{"formula": "Si(100)-(2×1), with one Cl on each dimer atom", "case": "surface Si atom (bonded to 3 Si, and to N of the adsorbate; 1.7 Å below the adsorbate-free surface's top heavy atom) beside reacted Zr(NMe2)4 (split into C6H18ClN3Zr (with Cl from the slab, with no bond to the surface) and C2H6N (on Si)), coverage 0.85 per nm²", "xc": "r2SCAN on r2SCAN+rVV10 geometries", "remark": "other products may be lower", "Bader effective charge of silicon in the ground state [e]": 0.88, "q_Bader(Si) with the core hole (hole charge included) [e]": -0.29}
{"formula": "a-SiO2 functionalized with OH at 4.1 groups/nm²", "case": "Si atom (in a molecule with no bond to the surface; bonded to N and 3 C) of intact adsorbed SiMe3(NEt2), coverage 0.69 per nm²", "xc": "r2SCAN on r2SCAN+rVV10 geometries", "remark": "one small patch, and a learned potential made the glass; the surface is metastable, as it has a lower form; at best metastable, as a reacted form is lower", "Bader effective charge of silicon in the ground state [e]": 2.84, "q_Bader(Si) with the core hole (hole charge included) [e]": 2.09, "Bader electrons gained by the adsorbate upon core-hole creation (overestimates the charge transfer)": 0.06}